Simulation summary

Hf₂AuZn₆ [P-3m1] / DFT-r2SCAN / reflectivity at 450 nm: 49 % / reflectivity at 550 nm: 55 % / reflectivity at 633 nm: 56 % / reflectivity at 650 nm: 56 %
ScZrIn6 [P4/mmm] / DFT-r2SCAN / reflectivity at 450 nm: 57 % / reflectivity at 550 nm: 65 % / reflectivity at 633 nm: 63 % / reflectivity at 650 nm: 62 %
CaNiCu₂ [R-3m] / DFT-r2SCAN / reflectivity at 450 nm: 57 % / reflectivity at 550 nm: 59 % / reflectivity at 633 nm: 58 % / reflectivity at 650 nm: 59 %
Sr₂Rh₄Sn₃Ge [P-4m2] / DFT-r2SCAN / reflectivity at 450 nm: 48 % / reflectivity at 550 nm: 54 % / reflectivity at 633 nm: 58 % / reflectivity at 650 nm: 60 %
ScTi₂NiCu₂Al₃ [Amm2] / DFT-r2SCAN / reflectivity at 450 nm: 49 % / reflectivity at 550 nm: 54 % / reflectivity at 633 nm: 56 % / reflectivity at 650 nm: 56 %
Ni₅Pt₂GaSi₂ [P4/mbm] / DFT-r2SCAN / reflectivity at 450 nm: 54 % / reflectivity at 550 nm: 58 % / reflectivity at 633 nm: 60 % / reflectivity at 650 nm: 60 %
Ti2PtCu [I4/mmm] / DFT-r2SCAN / reflectivity at 450 nm: 46 % / reflectivity at 550 nm: 49 % / reflectivity at 633 nm: 59 % / reflectivity at 650 nm: 60 %
ZrZn₃ [P6₃/mmc] / DFT-r2SCAN / reflectivity at 450 nm: 48 % / reflectivity at 550 nm: 51 % / reflectivity at 633 nm: 52 % / reflectivity at 650 nm: 53 %
SmNi₂As₂ [I4/mmm] / DFT-r2SCAN / reflectivity at 450 nm: 39 % / reflectivity at 550 nm: 49 % / reflectivity at 633 nm: 53 % / reflectivity at 650 nm: 53 %
Mg₆ZnGa₂ [C2/m] / DFT-r2SCAN / reflectivity at 450 nm: 85 % / reflectivity at 550 nm: 85 % / reflectivity at 633 nm: 84 % / reflectivity at 650 nm: 84 %
BiCoSe₂ [R-3m] / DFT-r2SCAN / reflectivity at 450 nm: 51 % / reflectivity at 550 nm: 52 % / reflectivity at 633 nm: 51 % / reflectivity at 650 nm: 52 %
TiTaNb2Mo [P21/m] / DFT-r2SCAN / reflectivity at 450 nm: 53 % / reflectivity at 550 nm: 54 % / reflectivity at 633 nm: 58 % / reflectivity at 650 nm: 58 %
TiPd₂Au₂ [P2₁/m] / DFT-r2SCAN / reflectivity at 450 nm: 66 % / reflectivity at 550 nm: 58 % / reflectivity at 633 nm: 54 % / reflectivity at 650 nm: 54 %
Ru2TaSn [I4/mmm] / DFT-r2SCAN / reflectivity at 450 nm: 56 % / reflectivity at 550 nm: 50 % / reflectivity at 633 nm: 47 % / reflectivity at 650 nm: 46 %
Tb₃Rh₃Ga₈ [Immm] / DFT-r2SCAN / reflectivity at 450 nm: 51 % / reflectivity at 550 nm: 51 % / reflectivity at 633 nm: 53 % / reflectivity at 650 nm: 53 %
Ti2Nb2Mo3 [C2/m] / DFT-r2SCAN / reflectivity at 450 nm: 57 % / reflectivity at 550 nm: 59 % / reflectivity at 633 nm: 62 % / reflectivity at 650 nm: 62 %
Ba₆In₂N [Fm-3m] / DFT-r2SCAN / reflectivity at 450 nm: 23 % / reflectivity at 550 nm: 37 % / reflectivity at 633 nm: 41 % / reflectivity at 650 nm: 41 %
Sn₅Sb₄Se [I4/mmm] / r2SCAN+rVV10 / reflectivity at 450 nm: 78 % / reflectivity at 550 nm: 79 % / reflectivity at 633 nm: 78 % / reflectivity at 650 nm: 78 %
MgAu₄Zn₂Sn [R-3m] / DFT-r2SCAN / reflectivity at 450 nm: 79 % / reflectivity at 550 nm: 80 % / reflectivity at 633 nm: 82 % / reflectivity at 650 nm: 82 %
Mg₅NiAu₆ [Immm] / DFT-r2SCAN / reflectivity at 450 nm: 76 % / reflectivity at 550 nm: 77 % / reflectivity at 633 nm: 77 % / reflectivity at 650 nm: 77 %
Sr3AgN [Pm-3m] / r2SCAN+rVV10 / reflectivity at 450 nm: 27 % / reflectivity at 550 nm: 21 % / reflectivity at 633 nm: 18 % / reflectivity at 650 nm: 17 %
Mg₃Ir₄Sn [Pmmm] / DFT-r2SCAN / reflectivity at 450 nm: 49 % / reflectivity at 550 nm: 53 % / reflectivity at 633 nm: 52 % / reflectivity at 650 nm: 52 %
YZrCu₂Ga₂ [P-6m2] / DFT-r2SCAN / reflectivity at 450 nm: 44 % / reflectivity at 550 nm: 44 % / reflectivity at 633 nm: 47 % / reflectivity at 650 nm: 47 %
LaSi₃ [P6₃/mmc] / DFT-r2SCAN / reflectivity at 450 nm: 59 % / reflectivity at 550 nm: 64 % / reflectivity at 633 nm: 63 % / reflectivity at 650 nm: 62 %
WFe₂B₄ [Immm] / DFT-r2SCAN / reflectivity at 450 nm: 50 % / reflectivity at 550 nm: 53 % / reflectivity at 633 nm: 54 % / reflectivity at 650 nm: 54 %
Ta2IrGa3 [P63/mmc] / DFT-r2SCAN / reflectivity at 450 nm: 48 % / reflectivity at 550 nm: 47 % / reflectivity at 633 nm: 49 % / reflectivity at 650 nm: 49 %
Lu3Ru2Pd [P4/mmm] / DFT-r2SCAN / reflectivity at 450 nm: 38 % / reflectivity at 550 nm: 48 % / reflectivity at 633 nm: 56 % / reflectivity at 650 nm: 58 %
FeIrAl₂ [Fm-3m] / DFT-r2SCAN / reflectivity at 450 nm: 46 % / reflectivity at 550 nm: 56 % / reflectivity at 633 nm: 53 % / reflectivity at 650 nm: 53 %
Mg₂Pd₄Pt₂P [I4/mmm] / DFT-r2SCAN / reflectivity at 450 nm: 50 % / reflectivity at 550 nm: 51 % / reflectivity at 633 nm: 60 % / reflectivity at 650 nm: 62 %
La₂Ni₇ [P6₃/mmc] / DFT-r2SCAN / reflectivity at 450 nm: 54 % / reflectivity at 550 nm: 59 % / reflectivity at 633 nm: 61 % / reflectivity at 650 nm: 61 %
BaAg₂BSe₄ [I-42m] / DFT-r2SCAN / reflectivity at 450 nm: 22 % / reflectivity at 550 nm: 15 % / reflectivity at 633 nm: 11 % / reflectivity at 650 nm: 11 %
Ni₉IrGe₂ [P4/mmm] / DFT-r2SCAN / reflectivity at 450 nm: 60 % / reflectivity at 550 nm: 66 % / reflectivity at 633 nm: 68 % / reflectivity at 650 nm: 69 %